{"formula": "In4AlP3Sb2", "sg": "R3m", "case": "(010) surface, 6.4 Å film", "xc": "r2SCAN+D4", "ionization energy [eV]": 5.22}
{"formula": "C15 ZrV2", "sg": "No. 227", "case": "neutral point defect H_i, 24-atom supercell, V-rich conditions", "xc": "RPBE", "remark": "doubtful: it includes the strain energy of another functional's geometry", "formation energy [eV]": -0.65}
{"formula": "Li2Mg", "sg": "No. 63", "xc": "PBE", "lattice constant a [Å]": 4.884, "lattice constant b [Å]": 10.22, "lattice constant c [Å]": 4.918, "density [g/cm³]": 1.034, "mean distance to the nearest neighbour [Å]": 2.939, "shortest distance between two atoms [Å]": 2.932}
{"formula": "BN", "case": "sheet", "xc": "PBEsol", "mean in-plane Young's modulus of the sheet [N/m]": 276.6}
{"formula": "WMoSe2Te2", "sg": "No. 187", "case": "neutral point defect W_Mo, supercell of 24 atoms", "xc": "optB88-vdW", "computed widest gap near the Fermi level [eV]": 0.605, "computed gap between filled and empty levels [eV]": 0.605}
{"formula": "BiSbS2I2", "sg": "No. 26", "xc": "PET-MAD-S 1.6+D3(BJ) (machine-learned potential)", "volume [Å³/atom]": 30.5}
{"formula": "PtSn4(110) surface", "sg": "No. 68", "case": "11.2-Å-thick slab", "xc": "r2SCAN", "remark": "doubtful: it includes the strain energy of another functional's geometry", "surface energy [J/m2]": 0.64}
{"formula": "CoZnAsBr(11-20) surface", "sg": "No. 160", "case": "5.3-Å-thick slab", "xc": "LDA", "computed band gap [eV]": 0.00}